rhombohedral Ba-La-Co compound BaLa2Co [R3m, rhombohedral], Au_{Co}, substituted fraction x = 1/7 by WC -> average DOS within approximately ±0.4 eV of the Fermi level 1.153 states/eV per atom
tetragonal Ca-Mg compound Ca4Mg [I4/m, tetragonal], neutral Va_{Mg}, simulation box of 25 atoms by r2SCAN meta-GGA -> average DOS within approximately ±0.4 eV of the Fermi level 1.077 states/eV per atom
rhombohedral Sr-Ni-Cu-Ga compound SrNiCu2Ga4 [R-3m, rhombohedral], Pd_{Ni}, substituted fraction x = 1/4 by r2SCAN meta-GGA -> average DOS within approximately ±0.4 eV of the Fermi level 0.332 states/eV per atom
orthorhombic Ti3Si (titanium silicide) [Cmcm, orthorhombic], Al_{Si}, substituted fraction x = 1/8 by OFR2 -> average DOS within approximately ±0.4 eV of the Fermi level 0.962 states/eV per atom
hexagonal LaPd4B (lanthanum palladium boride) [P6/mmm, hexagonal] by DFT (PBEsol) -> average DOS within approximately ±0.4 eV of the Fermi level 0.366 states/eV per atom
rhombohedral Co-Ni-Cu compound Co2Ni2Cu3 [R3m, rhombohedral], Fe_{Ni} (site 1 of 2), 25% Fe substitution by DFT (PBEsol) -> average DOS within approximately ±0.4 eV of the Fermi level 0.853 states/eV per atom, spin polarization ratio near the Fermi energy -46.89 %, net spin magnetic moment per cell 10.35 Bohr magnetons, highest spin moment of any atom 2.455 Bohr magnetons
trigonal In2GaTe3 (indium gallium telluride) [P-3m1, trigonal], neutral Te_{Ga}, simulation box of 24 atoms by r2SCAN meta-GGA (remark: doubtful) -> average DOS within approximately ±0.4 eV of the Fermi level 0.427 states/eV per atom
rhombohedral TiVMo2O6 (titanium vanadium molybdenum oxide) [R3, rhombohedral], Nb_{Ti}, substituted fraction x = 1/4 by DFT (PBEsol) (remark: doubtful: the cell isn't fully relaxed) -> average DOS within approximately ±0.4 eV of the Fermi level 0.528 states/eV per atom, spin polarization ratio near the Fermi energy -7.08 %, net spin magnetic moment per cell 2.448 Bohr magnetons, highest spin moment of any atom 1.119 Bohr magnetons